According to EAM (force field), Ag1 Cu1 Mg1 (Imma, orthorhombic) (remark: doubtful: the cell and its end members may not have kept one structure) has an energy of mixing ΔE<sub>mix</sub> (reference states: MgCu<sub>2</sub> and MgAg<sub>2</sub>, both in space group Fd-3m) of 9.423 meV per atom.